Simulation summary

| Formula | Space group | System | Method | Remark | Isotropic ⁵⁷Fe hyperfine coupling a [MHz] | Axial ⁵⁷Fe hyperfine coupling b (A∥ = a + 2b) [MHz] |
|---|---|---|---|---|---|---|
| wurtzite GaN | P63mc | Fe on Ga's site next to interstitial N, charge -1, spin 3/2, about Cs symmetry, nucleus: Fe with 5 N at 1.91 to 2.10 Å, part of the defect and with the most spin | PBEsol on HSE06 geometries | transition-metal guests' couplings missed their lab check; the orbital term is left out, and may be large | -11.8 | -6.65 |